Computed values

diamond cubic Si (Fd-3m), Al on Si's site next to Zn on Si's site, charge 0, spin 1/2, about Cs symmetry, nucleus: Si with 3 Si at 2.34 to 2.37 Å and 1 Al at 2.41 Å, 4.52 Å from the atom with the most spin, mean of 2 alike
functional: r²SCAN on HSE06 geometries
remark: the cell is far too small for this state; the isotropic part lacks core polarization
isotropic ²⁹Si hyperfine coupling a: -5.87 MHz
axial ²⁹Si hyperfine coupling b (A∥ = a + 2b): -3.33 MHz

4H-SiC (P6₃mc), As–vacancy complex (As_Si–V_C), 4H polytype, charge +2, spin 1/2, on the hexagonal site of C and the hexagonal site of Si, about C3v symmetry, nucleus: Si with 4 C at 1.88 to 1.91 Å, 6.16 Å from the atom with the most spin, mean of 3 alike
functional: r²SCAN on HSE06 geometries
remark: the isotropic part lacks core polarization
isotropic ²⁹Si hyperfine coupling a: -10.8 MHz
axial ²⁹Si hyperfine coupling b (A∥ = a + 2b): -1.03 MHz

β-Si₃N₄, Fe dopant on a Si site (Fe_Si), charge -1, spin 5/2, about Cs symmetry, nucleus: Si with 4 N at 1.68 to 1.75 Å, 3.01 Å from the atom with the most spin, mean of 3 alike
functional: r²SCAN on HSE06 geometries
remark: the isotropic part lacks core polarization
isotropic ²⁹Si hyperfine coupling a: -2.73 MHz
axial ²⁹Si hyperfine coupling b (A∥ = a + 2b): -0.51 MHz

α-quartz SiO₂, Sn–O complex (Sn_Si–Oᵢ), charge +1, spin 1/2, about C1 symmetry, nucleus: Si with 4 O at 1.60 to 1.62 Å, 4.33 Å from the atom with the most spin
functional: PBEsol on HSE06 geometries
remark: the isotropic part lacks core polarization
isotropic ²⁹Si hyperfine coupling a: 0.72 MHz
axial ²⁹Si hyperfine coupling b (A∥ = a + 2b): -0.18 MHz

sinoite (Si₂N₂O), oxygen divacancy (V_O–V_O), charge +1, spin 1/2, about Cs symmetry, nucleus: Si with 1 O at 1.63 Å and 3 N at 1.71 to 1.76 Å, 2.94 Å from the atom with the most spin, mean of 2 alike
functional: PBEsol on HSE06 geometries
remark: this charge is never the stable one; the isotropic part lacks core polarization
isotropic ²⁹Si hyperfine coupling a: -5.57 MHz
axial ²⁹Si hyperfine coupling b (A∥ = a + 2b): -0.60 MHz